{"compound": "wurtzite AlN with Ga on 4.17% of the cation sites and Y on 4.17% of the cation sites", "system": "stress-free, one quasi-random Al44Ga2Y2N48 cell", "method": "r2SCAN+rVV10", "mean Born effective charge of N (perpendicular to c) [e]": -2.57, "mean Born effective charge of N (along c) [e]": -2.72}
{"compound": "Zn/Si co-substituted wurtzite AlN with cation-site fractions of 12.5% Zn and 12.5% Si", "system": "zero external stress, random alloy modelled by one Al₃₆Zn₆Si₆N₄₈ SQS", "method": "r2SCAN+rVV10", "mean Born effective charge of N (perpendicular to c) [e]": -2.54, "mean Born effective charge of N (along c) [e]": -2.68}
{"compound": "wurtzite Al₀.₈₃Sc₀.₁₇N alloyed with Ga at 33.3% of the cation sites", "system": "zero external stress, random alloy modelled by one Al₂₄Ga₁₆Sc₈N₄₈ SQS", "method": "r2SCAN+rVV10", "mean Born effective charge of N (perpendicular to c) [e]": -2.67, "mean Born effective charge of N (along c) [e]": -2.82}
{"compound": "wurtzite Al₀.₆₇Sc₀.₃₃N alloyed with Ga at 16.7% of the cation sites", "system": "(0001) film, 0% biaxial strain, one Al₂₄Sc₁₆Ga₈N₄₈ SQS", "method": "r2SCAN+rVV10", "mean Born effective charge of N (perpendicular to c) [e]": -2.77, "mean Born effective charge of N (along c) [e]": -2.93}
{"compound": "wurtzite GaN with Mg on 8.33% of the cation sites and Hf on 8.33% of the cation sites", "system": "(0001) film at 0% biaxial strain, one quasi-random Ga40Mg4Hf4N48 cell", "method": "r2SCAN+rVV10", "mean Born effective charge of N (perpendicular to c) [e]": -2.66, "mean Born effective charge of N (along c) [e]": -2.83}
{"compound": "wurtzite Al₀.₆₇Sc₀.₃₃N alloyed with In at 2.08% of the cation sites", "system": "zero external stress, random alloy modelled by one Al₃₁Sc₁₆InN₄₈ SQS", "method": "r2SCAN+rVV10", "mean Born effective charge of N (perpendicular to c) [e]": -2.76, "mean Born effective charge of N (along c) [e]": -2.93}
{"compound": "wurtzite Al₀.₆₇Sc₀.₃₃N alloyed with Gd at 2.08% of the cation sites", "system": "zero external stress, random alloy modelled by one Al₃₁Sc₁₆GdN₄₈ SQS", "method": "r2SCAN+rVV10", "mean Born effective charge of N (perpendicular to c) [e]": -2.78, "mean Born effective charge of N (along c) [e]": -2.94}
{"compound": "wurtzite AlN with In on 8.33% of the cation sites and Lu on 8.33% of the cation sites", "system": "stress-free, one quasi-random Al40In4Lu4N48 cell", "method": "r2SCAN+rVV10", "mean Born effective charge of N (perpendicular to c) [e]": -2.60, "mean Born effective charge of N (along c) [e]": -2.75}